First-principles data

We ran r²SCAN+rVV10 on the band of the Si-O stretch of OH bonded to Si (mixed with the bend of OH bonded to Si; motion of the slab's own bonds; 5 modes per cell) at the reacting site before the step O-H* + HfBr4 → O-HfBr3* + HBr on α-cristobalite SiO2(101) surface with 4.9 single silanol groups per nm² (supercell cross-section 1.6 nm²) (remark: such values missed their lab check in r2SCAN+rVV10) and found that its lowest harmonic frequency in the band is 889 cm⁻¹, its upper end of the band's harmonic frequency range is 953 cm⁻¹, its ν̃_harm (E ⊥ surface) is 925 cm⁻¹ and its IR frequency in the harmonic approximation, with the E-field along the surface is 911 cm⁻¹. We ran r²SCAN+rVV10 on the band of the bend of SiH bonded to Ge and two Si (2 modes per cell) at the reacting site before the step Si2H6(g) → Si2H5* + H* (at two bonded surface atoms (bare Ge and bare Ge)) on otherwise H-covered Si(110) (1.3 nm² cell) and found that its lowest harmonic frequency in the band is 609 cm⁻¹ and its upper end of the band's harmonic frequency range is 639 cm⁻¹.